DFT results

We ran DD-RSH-CAM on Bi at the Al position in Al₇GaN₈ (Cm) (ordered alloy, Wyckoff position 4b, coordinated by 4 N at an average distance of 1.89 Å) (remark: spin-orbit coupling matters here, and is left out; a charge may not be stable) and found that its (0/1-) acceptor level above the valence band is 5.25 eV, its (0/1-) acceptor level below the conduction band is 0.73 eV, its (1-/2-) double acceptor level above the valence band is 5.47 eV and its (1-/2-) double acceptor level below the conduction band is 0.51 eV. We ran DFT (r2SCAN) on the (C_{N} + Be_{B}) complex in BN (No. 216) (ground-state configuration in each charge state) (remark: the pair may not be bound; not checked against measurements) and found that its (1-/2-) double acceptor level above the valence band is 2.72 eV, its d(E_T − E_V)/dp, -1/-2 level is 4 meV/GPa and its shift per unit pressure of the (-1/-2) trap depth measured from the conduction band edge, E_C − E_T is -1 meV/GPa. When Al adatom on free-standing monolayer SnO is calculated with r²SCAN+rVV10 (remark: the same atoms are lower as another defect; such values missed their lab check), the (0/1-) acceptor level above the valence band is 2.50 eV, the (0/1-) acceptor level below the conduction band is 0.92 eV and the absolute (0/-1) transition level (vacuum level = 0) is -3.36 eV. When interstitial Pd in rhombohedral YOF (R-3m) is calculated with hybrid DFT (HSE06) (remark: a lower state may be missing; less sure for a partly filled d or f shell; the host's gap may be too narrow; this method missed its lab check), the (2+/1+) double donor level above the valence band is 2.12 eV, the (2+/1+) double donor level below the conduction band is 4.52 eV, the (1+/0) donor level above the valence band is 3.31 eV, the (1+/0) donor level below the conduction band is 3.33 eV, the (0/2-) transition level above the valence band is 5.72 eV and the (0/2-) transition level below the conduction band is 0.91 eV. We ran r²SCAN with HSE06 band edges on Rh on In's site in InAl3As4 (P-43m) (an ordered alloy) (remark: less sure for a partly filled d or f shell; a charge may not be stable) and found that its (2+/1+) double donor level above the valence band is 0.20 eV, its (2+/1+) double donor level below the conduction band is 1.95 eV, its (1-/2-) double acceptor level above the valence band is 2.10 eV and its (1-/2-) double acceptor level below the conduction band is 0.05 eV. We ran DD-r²SCAN on the (Ta_{Hf} + Ca_{Hf}) complex in m-HfO2 (ground-state configuration in each charge state) (remark: not checked against measurements) and found that its (1-/2-) double acceptor level above the valence band is 5.47 eV, its d(E_T − E_V)/dp, -1/-2 level is 24 meV/GPa and its shift per unit pressure of the (-1/-2) trap depth measured from the conduction band edge, E_C − E_T is -16 meV/GPa. When the (H_{i} + Ge_{Si}) complex in β-Si3N4 (total magnetization (μB): 1 for q = 0, 0 for q = -1) is calculated with hybrid DFT (HSE06) (remark: it has rearranged away from the named sites; one charge is never the lowest (negative U)), the (0/1-) acceptor level above the valence band is 2.34 eV and the (0/1-) acceptor level below the conduction band is 3.43 eV. We ran DFT (r2SCAN) on the (Sb_{Si} + C_{Si}) complex in Si (total magnetization (μB): 0 for q = +1, 1 for q = 0) (remark: the pair isn't bound at some charges; this method missed its lab check) and found that its (1+/0) donor level above the valence band is 0.67 eV and its (1+/0) donor level below the conduction band is 0.10 eV. When the (Hf_{Al} + Hf_{Al}) complex in corundum (Al2O3) (ground-state configuration in each charge state) is calculated with DFT (r2SCAN) (remark: the spin is unsure; its two charges lie on unlike sites or axes; not checked against measurements), the (1+/0) donor level above the valence band is 5.28 eV, the d(E_T − E_V)/dp, +1/0 level is 13 meV/GPa and the shift per unit pressure of the (+1/0) trap depth measured from the conduction band edge, E_C − E_T is 37 meV/GPa. When Zr_{Mg} in MgZnSe2 (No. 115) (ordered alloy) is calculated with hybrid DFT (HSE06) (remark: less sure for a partly filled d or f shell; the host's gap may be too narrow), the (2+/1+) double donor level above the valence band is 1.53 eV, the (2+/1+) double donor level below the conduction band is 1.42 eV, the (1+/0) donor level above the valence band is 2.64 eV and the (1+/0) donor level below the conduction band is 0.30 eV. We ran DD-RSH-CAM on Cu_{Al} in YAG (Y3Al5O12) (No. 230) (Wyckoff 16a site, 6-fold coordinated by O, mean neighbour distance 1.92 Å) (remark: less sure for a partly filled d or f shell; the host's gap may be too wide; this method missed its lab check) and found that its (1+/0) donor level above the valence band is 1.37 eV, its (1+/0) donor level below the conduction band is 6.71 eV, its (0/1-) acceptor level above the valence band is 3.22 eV, its (0/1-) acceptor level below the conduction band is 4.86 eV, its (1-/2-) double acceptor level above the valence band is 7.26 eV and its (1-/2-) double acceptor level below the conduction band is 0.82 eV. We ran DD-r²SCAN on Ag_{In} in bixbyite In2O3 (No. 206) (In site type: 6 × O at mean 2.19 Å, spin polarization 1 μB at q = +1 and 0 μB at q = 0, metastable minimum used for q = +1) and found that its (1+/0) donor level above the valence band is 1.11 eV and its (1+/0) donor level below the conduction band is 2.41 eV.